Within DFT (r2SCAN), the (11-20) face of Ru2PtNiAl4 [R-3m, No. 166] (d_slab = 10.5 Å) is found to have a surface energy γ of 1.96 J/m2. Within MACE-MPA-0 (machine-learned potential), the (110) face of Hf2NbGe [P4/mmm, No. 123] (d_slab = 7.4 Å) is found to have a surface energy γ of 1.63 J/m2. Within DFT-PBEsol, the (110) face of Ti2CrIr [Fm-3m, No. 225] (d_slab = 6.4 Å) is found to have a surface energy γ of 2.72 J/m2. Arsenic at the selenium position (AsSe) (site 1 of 2) in a sheet of In2SSe2 (1 out of 8) was studied in TASK, where its net μ_spin per cell equals 1 Bohr magnetons and its largest on-site spin moment equals 0.454 Bohr magnetons. Within DFT (r2SCAN), YSc2CuAl3Ge2 [Amm2, No. 38] is found to have a volume of 18.0 Å³ per atom. Within DFT (r2SCAN), strontium at the potassium position (SrK) in K2B2ZrO6 [R-3m, No. 166] (1 out of 8) is found to have a length of lattice vector a of 5.320 Å, a lattice parameter c of 17.13 Å, a mean dopant-site bond length (CN = 9) of 2.720 Å and a volume change per atom of -0.975 %. Within BEEF-vdW, fluorine at the oxygen position (FO) (3-fold site) in Sr2ScZrO6 [C2/m, No. 12] (1 out of 18) (remark: doubtful: it includes the strain energy of another functional's geometry) is found to have a substitution energy of -3.37 eV. Within DFT (r2SCAN), SrCa2Te3 [P-3m1, No. 164] is found to have a volume of 34.2 Å³ per atom. Within hybrid DFT (HSE06), a two-dimensional crystal of BiSbSeTe2 (remark: doubtful) is found to have an electron affinity of 4.41 eV. Within DFT-PBEsol, Na3WO3F3 [R3, No. 146] is found to have a B_0 of 48 GPa. The (11-20) face of YbAgBi [P6_3mc, No. 186] (d_slab = 9.6 Å) was studied in DFT (r2SCAN) (remark: 4f levels left out), where its electron affinity equals 3.77 eV. Within MACE-MPA-0 (machine-learned potential), a neutral missing gallium atom (VGa) (4-fold site) in SrRh4Ga6 [P-6m2, No. 187] (33-atom supercell, elemental reference states) is found to have a defect formation energy of 1.82 eV. The (101) face of Hf5Ru4Co [P4/mmm, No. 123] (d_slab = 6.3 Å) was studied in DFT-PBEsol, where its surface energy γ equals 2.85 J/m2. Within MACE-MPA-0 (machine-learned potential), Pd8Cd5Au3Bi2 [Cm, No. 8] is found to have a polycrystalline shear wave velocity of 1.225 km/s and a Θ_D (elastic) of 156.4 K. A sheet of NbWS2Te2 [Cm] (2 layers) was studied in TM (remark: doubtful), where its work function Φ equals 4.97 eV. Within DFT (r2SCAN), Ba2Mg4Sn3Sb [P-4m2] (remark: doubtful) is found to have a mean density of states in a window of roughly ±0.4 eV centred on E_F of 0.218 states/eV per atom. Within DFT-PBEsol, the (001) surface of Co6Cu [C2/m] (14.7 Å film) is found to have a work function Φ of 4.57 eV. Within MVS, Rh2NiAl [P4/mmm, No. 123] (remark: doubtful: the average over energy may be far from the value at the Fermi level itself, and can even change the other way) is found to have a mean density of states in a window of roughly ±0.4 eV centred on E_F of 0.997 states/eV per atom. A neutral missing tin atom (VSn) in Pd5AgSn3 [P6_3/mcm, No. 193] (36-atom supercell) was studied in TM, where its mean density of states in a window of roughly ±0.4 eV centred on E_F equals 0.429 states/eV per atom. Within DFT (r2SCAN), a neutral missing gallium atom (VGa) (site 2 of 2) in Y3In3Ga2N8 [Pm, No. 6] (32-atom supercell) is found to have a net μ_spin per cell of 3 Bohr magnetons and a largest on-site spin moment of 0.672 Bohr magnetons. A neutral missing copper atom (VCu) (next to 3 Au and 9 Cu) in AuCu5 [P-62m, No. 189] (36-atom supercell) was studied in optB88-vdW, where its mean density of states in a window of roughly ±0.4 eV centred on E_F equals 0.298 states/eV per atom. Within GLLB-SC, ZrTi2Pd3GeSi2 [Cm, No. 8] is found to have a hole effective mass (harmonic mean over directions) of 0.757 m₀. Within DFT (LDA), neutral nitrogen at an interstitial site (N_i) in Cu3Ge (tricopper germanide) [P6_3/mmc, No. 194] (Cu-rich environment, 24 atoms per supercell) (remark: doubtful: it includes the strain energy of another functional's geometry) is found to have a defect formation energy of 1.63 eV. Neutral antisite antimony on the silver sublattice (SbAg) in Pd6AgSb [P4/mmm, No. 123] (32-atom supercell) was studied in r2SCAN+rVV10, where its mean density of states in a window of roughly ±0.4 eV centred on E_F equals 0.646 states/eV per atom. The (001) face of BaIrIn2 [Cmcm, No. 63] (d_slab = 8.1 Å) was studied in DFT-PBEsol, where its surface energy γ equals 0.89 J/m2. Within hybrid DFT (HSE06), a neutral H interstitial in NbMnAu2 [P4/mmm] (32-atom cell, from the pure elements) (remark: doubtful: it includes the strain energy of another functional's geometry) is found to have a defect formation energy of -0.09 eV. Within DFT (r2SCAN), a neutral native selenium interstitial (Se_i) in ordered Cd0.125Zn0.875Se0.125Te0.875 [P1, No. 1] (32-atom supercell, elemental reference states) is found to have a defect formation energy of 1.74 eV. Molybdenum at the vanadium position (Mo_V) (site 4 of 4) in Ba8V7O22 [R-3m, No. 166] (1 out of 7) was studied in r2SCAN+D3(BJ)-ATM, where its mean density of states in a window of roughly ±0.4 eV centred on E_F equals 0.288 states/eV per atom, its spin polarization ratio near the Fermi energy equals 87.51 %, its net μ_spin per cell equals 8 Bohr magnetons and its largest on-site spin moment equals 1.768 Bohr magnetons. Within TASK, a neutral As-on-In antisite (site 5 of 5) in In5GaP4As2 [P3m1] (36-atom cell) is found to have a net μ_spin per cell of 0.000 Bohr magnetons and a largest on-site spin moment of 0.008 Bohr magnetons. Cr3Sn [Pm-3n, No. 223] was studied in OFR2, where its theoretical band-gap energy equals 0.00 eV. Within DFT (r2SCAN), the (100) face of Ni7GaAs2 [I4/mmm, No. 139] (d_slab = 5.4 Å) is found to have a mean nearest-neighbour (NN) spacing of 2.326 Å and a shortest interatomic distance d_min of 2.258 Å. Within DFT (r2SCAN), a neutral missing calcium atom (VCa) (site 2 of 3) in SrCa6Mg2 [P4/mmm, No. 123] (36-atom supercell) is found to have an average outward displacement of the defect's nearest neighbors of -0.048 Å and a maximum host-atom displacement Δr_max of 0.305 Å.